Calculated properties

| compound | case | method | mean polar displacement of the anions from their fluorite sites [Å] |
|---|---|---|---|
| polar o-HfO₂ co-doped with cation-site Sc (3.12%) and anion-site H (1.56%) | no applied stress, one SQS realization with cell contents Hf₃₁ScO₆₃H | r2SCAN+rVV10 | 0.283 |